Q: What does r2SCAN+rVV10 give for a dilute solid solution of antimony in α-SnO in P4/nmm, No. 129 (remark: it replaces Sn; with a chemical potential of 0.0 eV for the replaced atom)?
A: The solution energy referenced to the solute's elemental chemical potential is 1.24 eV.

Task: estimate the r2SCAN+rVV10 with HSE06 band edges result for V on Zn's site in Cu2ZnGeTe3S in Cm.
Answer: E<sub>ZPL</sub> (hole capture, initial charge 0) 0.27 eV, lattice relaxation energy for hole capture by the 0 charge state 0.12 eV, avg. phonon energy (h⁺ capture at q = 0) 21 meV, Huang–Rhys factor (lower bound) for hole capture in the 0 charge state 5.5 and crossing-point barrier for nonradiative multiphonon hole capture by the center in charge state 0 0.05 eV

Q: What does r2SCAN with HSE06 band edges give for In on Mg's site in MgIn2S4 in Fd-3m?
A: The charge-state transition level (+/−) referenced to the VBM is 2.53 eV and the charge-state transition level (+/−) under the CBM is 0.22 eV.

Task: estimate the HSE06 result for a random solid solution of Hf<sub>x</sub>Zr<sub>1−x</sub>SiO<sub>4</sub> (x = 0.5) in I4<sub>1</sub>/amd, No. 141.
Answer: E<sub>c</sub>(k ≈ (0.53, 0.43, 0.47)) − E<sub>VBM</sub> 6.63 eV, E<sub>c</sub>(k ≈ (0.3, 0.3, 0.37)) − E<sub>VBM</sub> 6.73 eV and E<sub>c</sub>(k ≈ (0, 0, 0.16)) − E<sub>VBM</sub> 6.94 eV

Task: estimate the r2SCAN with HSE06 band edges result for hydrogen in an interstitial position in Bi<sub>14</sub>Mo<sub>5</sub>O<sub>36</sub> in C2, No. 5 (remark: further charges may be stable).
Answer: charge-state transition level (+/0) referenced to the VBM 2.83 eV, charge-state transition level (+/0) under the CBM 0.81 eV, charge-state transition level (0/−) referenced to the VBM 2.83 eV and charge-state transition level (0/−) under the CBM 0.81 eV

Q: What does r2SCAN with HSE06 band edges give for substitutional neodymium on the tin site in TiSnO<sub>4</sub> in I4<sub>1</sub>md, No. 109 (in the growth environment that most promotes this defect)?
A: The formation energy at the VBM for charge state +1 is 3.40 eV and the formation energy at the VBM for charge state -1 is 3.81 eV.

Task: estimate the r2SCAN with HSE06 band edges result for a calcium vacancy in Ca<sub>9</sub>CdO<sub>10</sub> in C2/m, No. 12 (Wyckoff position 2a at (0, 0, 0), chemical potentials most favourable to the defect).
Answer: formation energy at the VBM for charge state +2 3.36 eV, formation energy at the VBM for charge state +1 3.80 eV and formation energy at the VBM for charge state -2 5.74 eV

Task: estimate the r2SCAN+rVV10 result for the (110) face of ordered In<sub>0.75</sub>Al<sub>0.25</sub>Sb in P-43m, No. 215 (InAlSb<sub>2</sub>-terminated, with In<sub>2</sub>Sb<sub>2</sub> beneath and, on the other side, In<sub>2</sub>Sb<sub>2</sub>-terminated, with InAlSb<sub>2</sub> beneath).
Answer: surface energy γ̄ (mean of top and bottom surfaces) 0.60 J/m^2 and average isotropic surface stress (positive = tensile) 0.5 N/m